phonons alone in PBEsol, at 300 K run on YLa (P63/mmc) finished: mean free path of electrons at 300 K = 2.3 nm
phonons alone in PBEsol, at 300 K run on CuTiSiAs (P4/nmm) finished: mean free path of electrons at 300 K = 10.3 nm
phonons alone in r²SCAN, at 300 K run on NbThGe (P4/nmm) finished: mean free path of electrons at 300 K = 7.6 nm
phonons alone in PBEsol, at 300 K run on ZnCdBa2 (Fm-3m) finished: mean free path of electrons at 300 K = 5.8 nm
phonons alone in PBEsol, at 300 K run on ThRu2Ge2 (I4/mmm) finished: mean free path of electrons at 300 K = 6.9 nm
phonons alone in PBEsol, at 300 K run on Ga3V (I4/mmm) finished: mean free path of electrons at 300 K = 21.4 nm
phonons alone in r²SCAN, at 300 K run on AuMgLi2 (F-43m) finished: mean free path of electrons at 300 K = 9.0 nm
phonons alone in PBEsol, at 300 K run on Al3Au3Os2 (P4/mmm) finished: mean free path of electrons at 300 K = 9.8 nm
phonons alone in PBEsol, at 300 K run on InMg4Li (Amm2) finished: mean free path of electrons at 300 K = 16.3 nm
phonons alone in PBEsol, at 300 K run on Al3BeHfSc (R-3m) finished: mean free path of electrons at 300 K = 4.2 nm
phonons alone in PBEsol, at 300 K run on L12 Pd3La (Pm-3m) finished: mean free path of electrons at 300 K = 26.0 nm
phonons alone in PBEsol, at 300 K run on Cu2YGe2 (I4/mmm) finished: mean free path of electrons at 300 K = 14.7 nm